DFT results

Ni$_3$Y$_2$B$_6$ (Cmmm) by GGA-PBEsol -> formation enthalpy -0.62 eV/atom
CoNiV4Se8 (P-1) by r²SCAN -> formation enthalpy -0.67 eV/atom
GeRhTe$_3$ (R$\bar{3}$) by MACE-MPA-0 (machine-learned potential) (remark: doubtful: it includes the strain energy of another functional's geometry) -> formation enthalpy -0.26 eV/atom
PbSbO$_2$I (Cmcm) by r²SCAN+rVV10 -> formation enthalpy -1.35 eV/atom
PtHfSr (P4/nmm) by MS0 (remark: doubtful: it includes the strain energy of another functional's geometry) -> formation enthalpy -0.78 eV/atom
In4TeSe2S (Pm) by PET-OMAD-S+D3(BJ) (machine-learned potential) -> formation enthalpy -0.40 eV/atom
HfSnSe$_3$ (P2$_1$/m) by r²SCAN+rVV10 -> formation enthalpy -1.04 eV/atom
Mg$_2$CaS$_3$ (Immm) by r²SCAN -> formation enthalpy -1.92 eV/atom
Bi$_2$Eu$_3$S$_4$F$_4$ (I4/mmm) by r²SCAN+D3(BJ) -> formation enthalpy -2.58 eV/atom
Pt$_3$TiS$_3$Te$_3$Se$_2$ (Cm) by r²SCAN+D3(BJ) -> formation enthalpy -0.61 eV/atom
ZrNiGeAs (P4/nmm) by GGA-PBEsol -> formation enthalpy -0.78 eV/atom
MoRhPt (I4mm) by DFT-LDA (remark: doubtful: it includes the strain energy of another functional's geometry) -> formation enthalpy -0.27 eV/atom
Bi$_5$SbSe$_2$Te$_7$ (Cm) by r²SCAN+D3(BJ) -> formation enthalpy -0.29 eV/atom
SnMoSe4 (Cm) by DFT-LDA (remark: doubtful: it includes the strain energy of another functional's geometry) -> formation enthalpy -0.27 eV/atom
Mg$_3$SrBa$_4$Si$_4$ (Pm) by GGA-PBEsol -> formation enthalpy -0.37 eV/atom
Sn$_4$In$_3$TlTi$_4$ (Cm) by r²SCAN -> formation enthalpy -0.13 eV/atom
Ni2VP3 (Pmc21) by HSE (remark: doubtful: it includes the strain energy of another functional's geometry) -> formation enthalpy -0.64 eV/atom
ZnLiRbO$_2$ (I$\bar{4}$m2) by mBEEF (remark: doubtful: it includes the strain energy of another functional's geometry) -> formation enthalpy -1.71 eV/atom
Ni$_2$PtMo (I$\bar{4}$m2) by r²SCAN -> formation enthalpy -0.17 eV/atom
CoPSe (Pca2$_1$) by r²SCAN -> formation enthalpy -0.47 eV/atom
Cd$_5$MgHg$_2$Te$_8$ (Pm) by r²SCAN -> formation enthalpy -0.53 eV/atom
La7BiSb2N2 (I4/mmm) by HSE -> formation enthalpy -1.18 eV/atom
Ba$_2$SiSe$_4$ (P2$_1$/m) by MACE-MPA-0 (machine-learned potential) -> formation enthalpy -1.47 eV/atom
ReWS$_3$Se (Cm) by MS-PBEl (remark: doubtful: it includes the strain energy of another functional's geometry) -> formation enthalpy -0.35 eV/atom